rev-vdW-DF2 run on the reaction RuH2(PF3)4* → RuH2(PF3)3* + PF3* on Al-terminated RuAl(100) (remark: this method missed its lab check; only an estimate, as no saddle converged; the top lies below the separated reactants or products) finished: activation energy (E_a) relative to the adsorbed reactant state = -0.09 eV, E_TS relative to the gas-phase reactant = -0.73 eV
r2SCAN on HSE06 geometries run on monoclinic hafnium oxide [#14], nickel incorporated on the hafnium sublattice (NiHf), charge +2, spin 1, about C1 symmetry, nucleus: O with 3 Hf at 2.02 to 2.18 Å, 2.76 Å from the atom with the most spin (remark: a lower, rearranged state exists) finished: Voronoi spin population of the atom = 0.069 electrons
r2SCAN meta-GGA run on non-crystalline In–Ga–Zn oxide with [In]:[Ga]:[Zn] = 4:1:1, In atom (bonded to 6 O; to 5 O without the defect; 3.80 Å from the defect) at interstitial H (charge +1; as a hydroxyl; nearest metals Zn at 2.4 Å, In at 2.5 Å, In at 2.6 Å, In at 2.7 Å and In at 2.7 Å) (remark: such values missed their lab check, which had only other elements; a learned potential made the glass) finished: C_Q(¹¹⁵In) = 279 MHz, electric field gradient asymmetry parameter = 0.49
optB88-vdW//rev-vdW-DF2 run on the reaction Al(acac)Cl2* → Al(acac)Cl* + Cl* on Al-terminated θ-CuAl2(001), acac: acetylacetonate (remark: this method puts whole depositions too far uphill; an adsorbate has partly split; the surface itself rearranges) finished: Δ_rE for separately adsorbed species = -0.12 eV
r2SCAN-D4//ωB97X-D3(BJ) run on electron-impact fragmentation of InH₃(NH₃) gas into the cation InH₂(NH₃)⁺ and the atomic anion H⁻ (remark: not checked against measurements) finished: thermodynamic energy threshold E_thr at 0 K = 8.08 eV
RPBE//r2SCAN+rVV10 run on bare Al(111) surface, reaction MoCl4* → MoCl3* + Cl* (further dissociation; following MoCl5 → MoCl4* + Cl*; the grafted Mo is bonded to four Al of the surface), 1.10 nm² simulation cell (remark: not checked against measurements; a higher saddle may lie on the way; other bonds change too; the saddle covers only part of the step; the saddle may be that of another motion) finished: energy barrier = 0.45 eV, reverse barrier = 0.09 eV
r2SCAN meta-GGA run on alpha-quartz GeO2 [P3121], interstitial As, in the lowest form on its migration path (remark: a rival form or path lies close; not checked against measurements) finished: lowest of the three principal elastic dipole components, charge +3, Fermi level pinned to the VBM (positive = lattice dilation) = -0.8 eV, second-largest principal value of the elastic dipole tensor P_ij at q = +3 with the Fermi level at the valence band edge (positive sign for expansion) = 0.5 eV, highest elastic dipole principal value for the defect with charge +3, Fermi level at the top of the valence band (expansion positive) = 9.6 eV
scalar-relativistic r2SCAN run on two-atom system of uncharged Sn and Hf in free space, most stable electronic state found finished: energy of the highest occupied orbital at an internuclear distance of 1.5 Å = -4.43 eV, energy of the highest occupied orbital at an internuclear distance of 1.6 Å = -4.70 eV, energy of the highest occupied orbital at an internuclear distance of 1.8 Å = -4.72 eV, energy of the highest occupied orbital at an internuclear distance of 2 Å = -4.80 eV, energy of the highest occupied orbital at an internuclear distance of 2.2 Å = -4.78 eV, energy of the highest occupied orbital at an internuclear distance of 2.4 Å = -4.43 eV
r2SCAN meta-GGA run on θ-alumina, diffusion of interstitial lithium, path: the lowest for long-range travel along one line, charge +1 (remark: not checked against measurements) finished: migration energy E_m at ΔV/V_0 = -1.5% (hydrostatic) = 0.401 eV, migration energy E_m at ΔV/V_0 = +1.5% (hydrostatic) = 0.371 eV, migration barrier E_m (ε_biaxial = -2%, (001) plane) = 0.448 eV, migration barrier E_m (ε_biaxial = +2%, (001) plane) = 0.321 eV, diffusion barrier under uniaxial [100] loading, strain -1% = 0.408 eV, diffusion barrier under uniaxial [100] loading, strain +1% = 0.366 eV
r2SCAN ΔSCF on r2SCAN+rVV10 geometries run on bare anatase TiO2(101), N atom (in C6H18HfN3; bonded to 2 C and Hf, and to Ti of the surface; one of 2 alike) of the adsorbed product of the step Hf(NMe2)4 → Hf(NMe2)3* + NMe2*, coverage 0.86 per nm² (remark: not checked against measurements; the product may have lower forms) finished: N 1s CLS vs. the N site with one Hf and 2 C as bonded neighbours in gas-phase TDMAHf = 0.50 eV, initial-state contribution to the N 1s core-level shift relative to N bonded to 2 C and Hf in gas-phase Hf(NMe2)4 = 1.93 eV, N 1s binding-energy shift due to final-state effects, relative to nitrogen bonded to 2 C and Hf in gaseous tetrakis(dimethylamido)hafnium = -1.43 eV
r2SCAN ΔSCF run on underdense amorphous InGaZnO₄ of density 5.53 g/cm³, O atom (neighbours Ga at 1.85 Å (which has 4 O), Zn at 2.03 Å (3 O), In at 2.07 Å (5 O); 3.57 Å from the defect) at an O vacancy holding one H (charge +1; as H on metal; the missing O was bonded to 3 In and 1 Zn; nearest metals In at 1.8 Å, In at 2.5 Å, In at 2.8 Å, In at 2.9 Å and Zn at 3.0 Å) (remark: not checked against measurements; a learned potential made the glass; without the cell's charged background, about 0.2 eV higher per unit of positive charge) finished: core-electron binding energy shift ΔCEBE of O 1s from the O mean in the defect-free film = -0.21 eV
r2SCAN+rVV10 run on bare Mo(110), trimethylamine adsorbed, 1.12 nm² cell finished: closest approach of the molecule's N to any surface Mo atom = 2.40 Å, q_Bader of the adsorbed molecule = -0.03 e
TASK on r2SCAN geometries run on Ge-doped InGaZnO₄ (R3m, 25% of Ga sites substituted, 3.1×10²¹ cm⁻³), crystalline, Ga and Zn in distinct layers, ordered neutral dopants, lattice constants fixed at pristine r2SCAN values, SOC neglected (remark: the same calculation in HSE06 missed its lab check; the Fermi level is uncertain) finished: Fermi level with the valence band maximum set to zero = 4.275 eV, optical band gap widening = 1.613 eV
HISS run on near-interface Ga vacancy with added H in an amorphous HfO₂/amorphous InGa₃Zn₂O₈ stack, 3.0 Å into the a-InGa₃Zn₂O₈ from interface 1 (remark: one site in one model; a metastable level in HSE06; the passivant doesn't stay bonded at the defect; the defect moves or rebonds away from this site; includes a wider rearrangement of the stack; its depth differs with its charge; the same calculation in HSE06 missed its lab check) finished: (+2/+1) charge transition level above the VBM of amorphous InGa₃Zn₂O₈ = 1.39 eV
r2SCAN meta-GGA run on quartz (silica) [#154], tellurium incorporated on the oxygen sublattice (TeO), total spin moment of 2 μB in the +2 charge state and 1 μB in the +1 charge state, with a metastable structure in the +2 charge state (remark: this method missed its lab check) finished: E(2+/+) - E_VBM = 0.94 eV, E_CBM - E(2+/+) = 5.67 eV
r2SCAN meta-GGA run on cubic rhodium [#225], F–vacancy complex, F adjacent to 9 Rh, relative to the vacancy-free host and F₂ gas (remark: not checked against measurements) finished: heat of solution without zero-point correction = 0.92 eV, dissolution energy including zero-point vibrational energy = 0.91 eV